reduced-density amorphous InGaZnO₄ (ρ = 5.24 g cm⁻³), In atom (bonded to 5 O; 2.85 Å from the defect) at interstitial H (charge -1; as H on metal; nearest metals In at 1.8 Å, In at 2.9 Å, Zn at 3.3 Å, In at 3.4 Å and Zn at 3.5 Å)
functional: r²SCAN
remark: not checked against measurements; a learned potential made the glass; usually not the lowest form at this charge; without the cell's charged background, about 0.2 eV higher per unit of positive charge; with the core hole its sign may differ
In 1s binding energy shift in the initial-state approximation, relative to the In mean in the pristine film: -0.12 eV
In 1s binding energy shift without final-state effects, relative to the same atom in the absence of the defect: -0.20 eV